* Ba4N2F in R-3m, rhombohedral, arsenic-for-nitrogen substitution (As_N), 1/8 substitution: LDA (remark: doubtful: it includes the strain energy of another functional's geometry) ΔE_sub 1.09 eV
* Mg2GaSbN4 in Pmn2_1, orthorhombic, lead-for-gallium substitution (Pb_Ga), 1/4 substitution: SG4 ΔE_sub 3.42 eV
* intermetallic CoAl7 in P2/m, monoclinic: r2SCAN near-Fermi-level density of states (DOS, window half-width ≈ 0.4 eV) 0.430 states/eV per atom
* Ga19Sn2P15Sb6 in Cm, close pair: r2SCAN lattice parameter along the a axis 7.027 Å, lattice parameter b 12.15 Å, c-axis length 23.00 Å, shortest Sn–Sn distance 3.852 Å
* intermetallic PtIn5 in I4/mcm, tetragonal, (100) surface plane, film 3.5 angstroms in thickness: HSE06 near-Fermi-level density of states (DOS, window half-width ≈ 0.2 eV) 0.491 states/eV per atom
* manganese disilicide (MnSi2) in I4/mmm, tetragonal: r2SCAN near-Fermi-level density of states (DOS, window half-width ≈ 0.4 eV) 0.211 states/eV per atom, DOS spin polarization near EF 78.21 %, largest on-site spin moment 1.156 μB, mL (most magnetic element) -0.002 μB
* Ge7S2Se2Te3 in Cm, monoclinic, antimony-for-germanium substitution (Sb_Ge) (site 6 of 7), 1/28 substitution: PET-MAD-S 1.6 (machine-learned potential) ΔE_sub 0.39 eV
* GaBNP in C2/m, monoclinic, 2D form, N = 2 layers: HISS+SOC electron affinity 3.61 eV
* intermetallic LaAu2Zn2 in I4/mmm, tetragonal, neutral gold vacancy (V_Au), 25-site supercell: r²SCAN-L near-Fermi-level density of states (DOS, window half-width ≈ 0.4 eV) 0.581 states/eV per atom
* intermetallic Mg2PdAu8 in C2/m, monoclinic, (001) surface plane, film 12.4 angstroms in thickness: r²SCAN+rVV10 near-Fermi-level density of states (DOS, window half-width ≈ 0.2 eV) 0.283 states/eV per atom
* ordered In1.5Al2.5N3P in P3m1, trigonal: r2SCAN near-Fermi-level density of states (DOS, window half-width ≈ 0.4 eV) 0.052 states/eV per atom
* VB3 (vanadium boride) in C2/m, monoclinic: r2SCAN volume per atom 7.7 Å³/atom
* SnSi10C in Pm, monoclinic, neutral silicon antisite on the carbon site (Si_C), pure-element reservoirs, 72-atom supercell: MACE-MPA-0 (machine-learned potential) E_form -1.66 eV
* LiCa2AgCl6 in R3, neutral Ca vacancy (site 2 of 2), 30-atom cell: LDA (remark: doubtful) total magnetic moment per cell 0.000 μB
* TiRh2, (010) film, about 12 Å thick, with Ta for the outermost Ti: LDA work function Φ 5.18 eV
* Ba4RhO6 (barium rhodium oxide) in I4/mmm, tetragonal, neutral oxygen vacancy (V_O) (next to 1 Rh), 33-site supercell: HSEsol (remark: doubtful: the run may have ended in a false, metastable or unconverged electronic or spin state) near-Fermi-level density of states (DOS, window half-width ≈ 0.4 eV) 0.137 states/eV per atom